{"compound": "LaNiPdZn", "space_group": "No. 160", "method": "DFT-r2SCAN", "C11 [GPa]": 133, "C12 [GPa]": 66.1, "C13 [GPa]": 62.4, "C33 [GPa]": 122, "C44 [GPa]": 23.5, "C14 [GPa]": 2.7}
{"compound": "Ca3BiO3Cl3", "space_group": "No. 62", "method": "DFT-r2SCAN", "C11 [GPa]": 98.8, "C12 [GPa]": 44.2, "C13 [GPa]": 14.1, "C22 [GPa]": 105, "C23 [GPa]": 30.8, "C33 [GPa]": 48.7}
{"compound": "MgGa2S4", "space_group": "C2/c", "method": "DFT-r2SCAN", "C46 [GPa]": -9.8}
{"compound": "La3Pd3Zn8", "space_group": "No. 71", "method": "DFT-r2SCAN", "C11 [GPa]": 122, "C12 [GPa]": 63.5, "C13 [GPa]": 67.5, "C22 [GPa]": 109, "C23 [GPa]": 57.6, "C33 [GPa]": 122}
{"compound": "MgSe", "space_group": "P63/m", "method": "r2SCAN+rVV10", "C11 [GPa]": 49.0, "C12 [GPa]": 27.4, "C13 [GPa]": 31.3, "C33 [GPa]": 63.2, "C44 [GPa]": 8.9}
{"compound": "YCo4Sn2Ge4", "space_group": "No. 121", "method": "DFT-r2SCAN", "C11 [GPa]": 251, "C12 [GPa]": 59.1, "C13 [GPa]": 84.8, "C33 [GPa]": 239, "C44 [GPa]": 72.4, "C66 [GPa]": 36.7}
{"compound": "ZrTaVO6", "space_group": "No. 102", "method": "r2SCAN+U", "C11 [GPa]": 284, "C12 [GPa]": 194, "C13 [GPa]": 160, "C33 [GPa]": 433, "C44 [GPa]": 70.3, "C66 [GPa]": 212}
{"compound": "ordered Ba0.5Sr0.5", "space_group": "No. 11", "method": "DFT-r2SCAN", "C11 [GPa]": 24.4, "C12 [GPa]": 2.3, "C13 [GPa]": 2.3, "C22 [GPa]": 21.7, "C23 [GPa]": 5.5, "C33 [GPa]": 22.5}
{"compound": "MgTi2Fe8Ga", "space_group": "No. 160", "method": "DFT-r2SCAN", "C11 [GPa]": 228, "C12 [GPa]": 59.0, "C13 [GPa]": 49.6, "C33 [GPa]": 238, "C44 [GPa]": 75.4, "C14 [GPa]": -13.4}
{"compound": "SrFe(PO4)F2", "space_group": "P21/c", "method": "r2SCAN+U", "C11 [GPa]": 197, "C12 [GPa]": 68.2, "C13 [GPa]": 68.1, "C22 [GPa]": 127, "C23 [GPa]": 54.9, "C33 [GPa]": 166}
{"compound": "La2RhPd", "space_group": "P21/m", "method": "DFT-r2SCAN", "C44 [GPa]": 19.3, "C55 [GPa]": 18.0, "C66 [GPa]": 30.7, "C15 [GPa]": 0.2, "C25 [GPa]": -0.3, "C35 [GPa]": -7.3}
{"compound": "CdTlSb", "space_group": "Pnma", "method": "r2SCAN+rVV10", "C11 [GPa]": 42.6, "C12 [GPa]": 34.3, "C13 [GPa]": 43.4, "C22 [GPa]": 64.5, "C23 [GPa]": 37.2, "C33 [GPa]": 57.8}
{"compound": "GdBiO4", "space_group": "No. 14", "method": "DFT-r2SCAN", "C11 [GPa]": 202, "C12 [GPa]": 83.0, "C13 [GPa]": 78.2, "C22 [GPa]": 253, "C23 [GPa]": 86.6, "C33 [GPa]": 241}
{"compound": "BaCuBS3", "space_group": "No. 12", "method": "DFT-r2SCAN", "C44 [GPa]": 2.6, "C55 [GPa]": 7.0, "C66 [GPa]": 18.6, "C15 [GPa]": -3.3, "C25 [GPa]": 0.0, "C35 [GPa]": -8.1}
{"compound": "Ba4Sr3Zn", "space_group": "P4/mmm", "method": "DFT-r2SCAN", "C11 [GPa]": 28.8, "C12 [GPa]": 0.4, "C13 [GPa]": 7.0, "C33 [GPa]": 23.2, "C44 [GPa]": 9.6, "C66 [GPa]": 1.9}
{"compound": "Rh2IrPt9", "space_group": "No. 123", "method": "DFT-r2SCAN", "C11 [GPa]": 352, "C12 [GPa]": 219, "C13 [GPa]": 222, "C33 [GPa]": 352, "C44 [GPa]": 102, "C66 [GPa]": 104}
{"compound": "La2GeAs", "space_group": "No. 63", "method": "r2SCAN+rVV10", "C44 [GPa]": 23.3, "C55 [GPa]": 76.2, "C66 [GPa]": 31.9}
{"compound": "Au2(Se6)(AsF6)2", "space_group": "No. 2", "method": "r2SCAN+rVV10", "C44 [GPa]": 9.4, "C55 [GPa]": 16.9, "C66 [GPa]": 10.9, "C14 [GPa]": 3.2, "C15 [GPa]": -4.5, "C16 [GPa]": 2.4}
{"compound": "ScPd2", "space_group": "No. 12", "method": "DFT-r2SCAN", "C44 [GPa]": 69.7, "C55 [GPa]": 49.5, "C66 [GPa]": 68.5, "C15 [GPa]": 17.3, "C25 [GPa]": -6.4, "C35 [GPa]": -20.9}
{"compound": "Ca3Pd2", "space_group": "R-3", "method": "DFT-r2SCAN", "C11 [GPa]": 66.8, "C12 [GPa]": 26.0, "C13 [GPa]": 28.1, "C33 [GPa]": 75.0, "C44 [GPa]": 18.0, "C14 [GPa]": -2.8}
{"compound": "C9H15CoNO7P2", "space_group": "No. 9", "method": "r2SCAN+rVV10", "C46 [GPa]": -3.8}
{"compound": "ordered SrMg0.5Zn0.5", "space_group": "No. 123", "method": "DFT-r2SCAN", "C11 [GPa]": 38.2, "C12 [GPa]": 15.4, "C13 [GPa]": 18.2, "C33 [GPa]": 32.5, "C44 [GPa]": 22.2, "C66 [GPa]": 17.4}
{"compound": "Mn5Co6As", "space_group": "No. 71", "method": "DFT-r2SCAN", "C44 [GPa]": 144, "C55 [GPa]": 82.1, "C66 [GPa]": 147}
{"compound": "BaGe6", "space_group": "No. 63", "method": "DFT-r2SCAN", "C11 [GPa]": 143, "C12 [GPa]": 31.7, "C13 [GPa]": 29.6, "C22 [GPa]": 115, "C23 [GPa]": 21.0, "C33 [GPa]": 90.3}
{"compound": "ordered GeSe0.25S0.75", "space_group": "No. 2", "method": "r2SCAN+rVV10", "C44 [GPa]": 20.4, "C55 [GPa]": 19.9, "C66 [GPa]": 17.1, "C14 [GPa]": -0.2, "C15 [GPa]": -0.5, "C16 [GPa]": 19.2}
{"compound": "Ag5TeO6", "space_group": "No. 12", "method": "DFT-r2SCAN", "remark": "elastically unstable", "C46 [GPa]": 19.3}
{"compound": "ScZrFeSi2", "space_group": "No. 12", "method": "DFT-r2SCAN", "C44 [GPa]": 94.3, "C55 [GPa]": 80.5, "C66 [GPa]": 103, "C15 [GPa]": -9.4, "C25 [GPa]": -0.7, "C35 [GPa]": 1.1}
{"compound": "Ba3As2P", "space_group": "No. 189", "method": "r2SCAN+rVV10", "C11 [GPa]": 60.0, "C12 [GPa]": 30.1, "C13 [GPa]": 27.4, "C33 [GPa]": 61.7, "C44 [GPa]": 24.9}
{"compound": "Y4AlSeS2", "space_group": "No. 10", "method": "DFT-r2SCAN", "C44 [GPa]": 66.0, "C55 [GPa]": 61.8, "C66 [GPa]": 49.2, "C15 [GPa]": -16.0, "C25 [GPa]": 26.6, "C35 [GPa]": 5.6}
{"compound": "Zr4Os2N", "space_group": "No. 227", "method": "DFT-r2SCAN", "C11 [GPa]": 341, "C12 [GPa]": 136, "C44 [GPa]": 94.1}
{"compound": "SrCaAgGa", "space_group": "No. 38", "method": "DFT-r2SCAN", "C11 [GPa]": 45.3, "C12 [GPa]": 31.1, "C13 [GPa]": 34.2, "C22 [GPa]": 35.3, "C23 [GPa]": 23.9, "C33 [GPa]": 38.7}
{"compound": "Ca2HfPt4Ge3", "space_group": "No. 115", "method": "DFT-r2SCAN", "C11 [GPa]": 154, "C12 [GPa]": 75.7, "C13 [GPa]": 117, "C33 [GPa]": 211, "C44 [GPa]": 42.0, "C66 [GPa]": 20.8}